DFT results

Task: estimate the GW (G0W0 from PBE) result for trigonal Cu2 Ga1 O4 Sc1 (space group P-3m1, No. 164).
Answer: calculated smallest direct gap 2.862 eV

Task: estimate the revPBE+D3(BJ) result for Cu2InAlO4 (space group P-3m1).
Answer: calculated smallest direct gap 1.255 eV

Q: What does PBE0@PBE give for orthorhombic ordered Ba0.5Ca0.5Hf0.5Zr0.5O3 (space group Pmmm, No. 47) (at 3 GPa)?
A: The calculated smallest direct gap is 6.083 eV.

Q: What does PW91 give for a 2D sheet of Sb2 Se1 Te2?
A: The calculated smallest direct gap is 0.884 eV.

Q: What does HSE06 give for alumotantite (aluminum tantalate) (+1% biaxial strain in the (001) plane, other dimensions held)?
A: The calculated smallest direct gap is 4.909 eV.

Task: estimate the GGA-PBE result for Zn2SiO4 (space group I4/mmm).
Answer: calculated smallest direct gap 2.223 eV
Experimentally, Zn2SiO4 (willemite, R-3) has a band gap of 5.4 eV.

Task: estimate the HSE06 result for OsGe (space group P213).
Answer: calculated smallest direct gap 1.023 eV

Task: estimate the rev-vdW-DF2 result for monoclinic ordered W0.5Mo0.5S0.25Te1.75 (space group Cm, No. 8).
Answer: calculated smallest direct gap 0.785 eV